Within PBE0-D3(BJ) on r2SCAN+rVV10 geometries, the reaction La-O + NH3 → La-NH2 + H-O of one molecule with one La-O bond in amorphous La2Hf2O7 (at one 2.41 Å bond picked for a low transition state and for a low product, with the attacked La bonded to 6 O, and the leaving O to 1 Hf and 2 La at angles of 86° and 117° to the bond) (remark: not checked against measurements; a learned potential made the glass; other bonds change too; the search is unsure in glasses with a metal; the energy may include a settling of the glass) is found to have a pre-reaction complex (PRC) formation energy from the free gas molecule and the empty glass host of -0.16 eV.

The reaction Si-Si + H2S → Si-SH + H-Si of one molecule with one Si-Si bond in hydrogenated amorphous silicon, with 10% H (modelled as H12Si108) (at one 2.29 Å bond picked as typical, with the attacked Si bonded to 1 H and 3 Si, and the leaving Si to 4 Si at angles of 103°, 113° and 123° to the bond) was studied in PBE0-D3(BJ) on r2SCAN+rVV10 geometries (remark: not checked against measurements; a learned potential made the glass; some cells of the glass have a lower form), where its pre-reaction complex (PRC) formation energy from the free gas molecule and the empty glass host equals 0.10 eV.

The reaction Y-O + NH3 → Y-NH2 + H-O of one molecule with one Y-O bond in Y2O3 glass (breaking one 2.19 Å bond, chosen for its low saddle-point energy, between an attacked Y with 6 O ligands and a leaving O linking 3 Y at 113° and 124° to the bond) was studied in PBE0-D3(BJ) on r2SCAN+rVV10 geometries (remark: not checked against measurements; a learned potential made the glass; other bonds change too; the search is unsure in glasses with a metal; includes a lasting rearrangement of the glass), where its pre-reaction complex (PRC) formation energy from the free gas molecule and the empty glass host equals -0.54 eV.

The reaction Al-O + HBr → Al-Br + H-O of one molecule with one Al-O bond in amorphous Al3O3N (at one 1.76 Å bond picked as typical, with the attacked Al bonded to 2 O and 2 N, and the leaving O to 3 Al at angles of 93° and 137° to the bond) was studied in r2SCAN on r2SCAN+rVV10 geometries (remark: not checked against measurements; a learned potential made the glass; other bonds change too; the search is unsure in glasses with a metal), where its pre-reaction complex (PRC) formation energy from the free gas molecule and the empty glass host equals 4.94 eV.

Within PBE0-D3(BJ) on r2SCAN+rVV10 geometries, the reaction Ge-Se + H2 → Ge-H + H-Se of one molecule with one Ge-Se bond in GeSe glass (a 2.4 Å bond chosen as representative, in a 96° Ge–Se–Ge bridge, with 2 Se and 2 Ge on the attacked Ge and 2 Ge on the leaving Se) (remark: not checked against measurements; a learned potential made the glass) is found to have a pre-reaction complex (PRC) formation energy from the free gas molecule and the empty glass host of -0.02 eV.

Within r2SCAN on r2SCAN+rVV10 geometries, the reaction Si-H + CH3OH → Si-OCH3 + H2 of one molecule with one Si-H bond in hydrogenated amorphous silicon carbide (SiC:H) with 42% H (modelled as Si40C44H60) (at one 1.5 Å bond picked for a low transition state and for a low product, with the attacked Si bonded to 1 H and 3 C, and the leaving H to 1 Si) (remark: not checked against measurements; the glass is a bond-switching model) is found to have a pre-reaction complex (PRC) formation energy from the free gas molecule and the empty glass host of 0.16 eV.

The reaction Si-O + HBr → Si-Br + H-O of one molecule with one Si-O bond in Si30C10O55H30 model of organosilicate glass (SiCOH) with a methyl-to-silicon ratio of 1:3 (a single typical 1.61 Å bond between the attacked Si (bound to 4 O) and the leaving O (bound to 2 Si, bond angle 138°)) was studied in r2SCAN+rVV10 (remark: not checked against measurements; the glass is a bond-switching model), where its pre-reaction complex (PRC) formation energy from the free gas molecule and the empty glass host equals -0.44 eV.

Within r2SCAN on r2SCAN+rVV10 geometries, the reaction Si-O + NH3 → Si-NH2 + H-O of one molecule with one Si-O bond in amorphous HfSiO4 (at one 1.59 Å bond picked for a low transition state, with the attacked Si bonded to 4 O, and the leaving O to 1 Si and 1 Hf at an angle of 117° to the bond) (remark: not checked against measurements; a learned potential made the glass; other bonds change too; the search is unsure in glasses with a metal) is found to have a pre-reaction complex (PRC) formation energy from the free gas molecule and the empty glass host of -1.47 eV.

Within r2SCAN+rVV10, the reaction Zn-O + H2 → Zn-H + H-O of one molecule with one Zn-O bond in amorphous InGaZnO4 (at one 2.06 Å bond picked as typical, with the attacked Zn bonded to 5 O, and the leaving O to 2 Zn and 2 In at angles of 84°, 115° and 138° to the bond) (remark: not checked against measurements; a learned potential made the glass; the search is unsure in glasses with a metal) is found to have a pre-reaction complex (PRC) formation energy from the free gas molecule and the empty glass host of 0.51 eV.

Within PBE0-D3(BJ) on r2SCAN+rVV10 geometries, the reaction Si-Si + NH3 → Si-NH2 + H-Si of one molecule with one Si-Si bond in amorphous hydrogenated silicon-rich nitride (SiN:H) with 13 atomic percent hydrogen (simulation cell Si52N56H16) (single representative site, bond length 2.36 Å, nearest neighbors 1 H, 2 N and 1 Si for the attacked Si and 3 N and 1 Si for the leaving Si, whose other bonds lie at 104°, 107° and 116° to the breaking bond) (remark: not checked against measurements; the glass is a bond-switching model) is found to have a pre-reaction complex (PRC) formation energy from the free gas molecule and the empty glass host of 0.81 eV.

Within r2SCAN on r2SCAN+rVV10 geometries, the reaction Al-O + H2 → Al-H + H-O of one molecule with one Al-O bond in amorphous HfAl2O5 (at one 1.79 Å bond picked as typical, with the attacked Al bonded to 4 O, and the leaving O to 1 Al and 2 Hf at angles of 120° and 128° to the bond) (remark: not checked against measurements; a learned potential made the glass; the search is unsure in glasses with a metal) is found to have a pre-reaction complex (PRC) formation energy from the free gas molecule and the empty glass host of 0.36 eV.

The reaction Nb-O + H2S → Nb-SH + H-O of one molecule with one Nb-O bond in Nb2O5 glass (single reaction site picked for a low TS: breaking bond 2.01 Å, first shell of attacked Nb 5 O, first shell of leaving O 2 Nb, angle at leaving atom 151°) was studied in PBE0-D3(BJ) on r2SCAN+rVV10 geometries (remark: not checked against measurements; a learned potential made the glass; other bonds change too; the search is unsure in glasses with a metal), where its pre-reaction complex (PRC) formation energy from the free gas molecule and the empty glass host equals -0.32 eV.

The reaction Al-O + H2O → Al-OH + H-O of one molecule with one Al-O bond in LaAlO3 glass (one typical scissile bond of 1.75 Å, first coordination shell of the attacked Al: 4 O, of the leaving O: 2 Al, 2 La at 85°, 121° and 126° from the bond) was studied in r2SCAN on r2SCAN+rVV10 geometries (remark: not checked against measurements; a learned potential made the glass; other bonds change too; the search is unsure in glasses with a metal), where its pre-reaction complex (PRC) formation energy from the free gas molecule and the empty glass host equals 0.69 eV.

The reaction S-S + HBr → S-Br + H-S of one molecule with one S-S bond in GeS2 glass (one 2.06 Å bond taken as representative, with the attacked S bonded to 1 S and 1 Ge and the leaving S bonded to 1 S and 1 Ge at an angle of 94° to the bond) was studied in r2SCAN on r2SCAN+rVV10 geometries (remark: not checked against measurements; a learned potential made the glass), where its pre-reaction complex (PRC) formation energy from the free gas molecule and the empty glass host equals -0.15 eV.

The reaction Si-O + H2S → Si-SH + H-O of one molecule with one Si-O bond in amorphous SiO2 with one OH group to six Si (modelled as Si36O75H6) (at one 1.59 Å bond picked as typical, with the attacked Si bonded to 4 O, and the leaving O to 2 Si at an angle of 172° to the bond) was studied in r2SCAN+rVV10 (remark: not checked against measurements; the glass is a bond-switching model), where its pre-reaction complex (PRC) formation energy from the free gas molecule and the empty glass host equals 0.24 eV.

The reaction Mg-O + HF → Mg-F + H-O of one molecule with one Mg-O bond in amorphous MgAl2O4 (at one 2.01 Å bond picked for a low transition state, with the attacked Mg bonded to 5 O, and the leaving O to 2 Al and 1 Mg at angles of 98° and 151° to the bond) was studied in r2SCAN+rVV10 (remark: not checked against measurements; a learned potential made the glass; other bonds change too; the search is unsure in glasses with a metal), where its pre-reaction complex (PRC) formation energy from the free gas molecule and the empty glass host equals -0.62 eV.

Within r2SCAN on r2SCAN+rVV10 geometries, the reaction Si-O + HCl → Si-Cl + H-O of one molecule with one Si-O bond in bond-switching model of amorphous SiO2 at normal density (one bond chosen for product stability, 1.63 Å long, coordination 4 O at the attacked Si and 2 Si at the leaving O, angle at that O 130°) (remark: not checked against measurements; the glass is a bond-switching model) is found to have a pre-reaction complex (PRC) formation energy from the free gas molecule and the empty glass host of -0.07 eV.

Within r2SCAN on r2SCAN+rVV10 geometries, the reaction Si-O + H2 → Si-H + H-O of one molecule with one Si-O bond in amorphous Hf2Si2O5N2 (at one 1.61 Å bond picked for a low transition state, with the attacked Si bonded to 3 O and 1 N, and the leaving O to 1 Si and 1 Hf at an angle of 97° to the bond) (remark: not checked against measurements; a learned potential made the glass; other bonds change too; the search is unsure in glasses with a metal) is found to have a pre-reaction complex (PRC) formation energy from the free gas molecule and the empty glass host of 0.60 eV.

The reaction Si-O + HBr → Si-Br + H-O of one molecule with one Si-O bond in amorphous SiOCN network in which 11% of the atoms are hydrogen (simulation cell Si40O40N18C10H14) (single reaction site picked for a low TS: breaking bond 1.63 Å, first shell of attacked Si 4 O, first shell of leaving O 2 Si, angle at leaving atom 144°) was studied in r2SCAN+rVV10 (remark: not checked against measurements; the glass is a bond-switching model), where its pre-reaction complex (PRC) formation energy from the free gas molecule and the empty glass host equals -0.60 eV.

The reaction Si-CH3 + HBr → Si-Br + CH4 of one molecule with one Si-CH3 bond in amorphous organosilicate dielectric (SiCOH) containing one -CH3 group per silicon atom (simulated as Si22C22O33H66) (single typical site: bond length 1.84 Å, Si under attack with 3 O and 1 C neighbors, departing C with 3 H and 1 Si neighbors and angles to the bond of 109°, 112° and 112°) was studied in r2SCAN on r2SCAN+rVV10 geometries (remark: not checked against measurements; the glass is a bond-switching model), where its pre-reaction complex (PRC) formation energy from the free gas molecule and the empty glass host equals -0.23 eV.

The reaction Sn-O + CH3OH → Sn-OCH3 + H-O of one molecule with one Sn-O bond in SnO2 glass (single reaction site picked for a low TS: breaking bond 1.93 Å, first shell of attacked Sn 5 O, first shell of leaving O 2 Sn, angle at leaving atom 141°) was studied in r2SCAN on r2SCAN+rVV10 geometries (remark: not checked against measurements; a learned potential made the glass; other bonds change too; the search is unsure in glasses with a metal), where its pre-reaction complex (PRC) formation energy from the free gas molecule and the empty glass host equals 1.27 eV.

Within r2SCAN on r2SCAN+rVV10 geometries, the reaction Si-O + H2 → Si-H + H-O of one molecule with one Si-O bond in amorphous SiOₓ with x = 1.5 (modelled as Si44O66) (at one 1.63 Å bond picked as typical, with the attacked Si bonded to 3 O and 1 Si, and the leaving O to 2 Si at an angle of 146° to the bond) (remark: not checked against measurements; the glass is a bond-switching model) is found to have a pre-reaction complex (PRC) formation energy from the free gas molecule and the empty glass host of 0.00 eV.

The reaction Se-Se + H2 → Se-H + H-Se of one molecule with one Se-Se bond in GeSe2 glass (one 2.34 Å bond taken as representative, with the attacked Se bonded to 1 Se and 1 Ge and the leaving Se bonded to 1 Se and 1 Ge at an angle of 102° to the bond) was studied in r2SCAN+rVV10 (remark: not checked against measurements; a learned potential made the glass), where its pre-reaction complex (PRC) formation energy from the free gas molecule and the empty glass host equals 0.12 eV.

Within r2SCAN on r2SCAN+rVV10 geometries, the reaction Si-O + CH3OH → Si-OCH3 + H-O of one molecule with one Si-O bond in organosilicate glass (SiCOH) with CH2 as a quarter of its bridges (modelled as Si32C16O48H32) (at one 1.62 Å bond picked as typical, with the attacked Si bonded to 3 O and 1 C, and the leaving O to 2 Si at an angle of 143° to the bond) (remark: not checked against measurements; the glass is a bond-switching model) is found to have a pre-reaction complex (PRC) formation energy from the free gas molecule and the empty glass host of -0.31 eV.